When Tl4CdSb4Te (R3m, No. 160) (using the CdTl4Sb4Se cell parameters) is calculated with LAK, the computed band gap is 0.00 eV.

We ran DD-r²SCANH+SOC on Bi2Sb4O8Se (P-1, No. 2) and found that its computed band gap is 2.94 eV.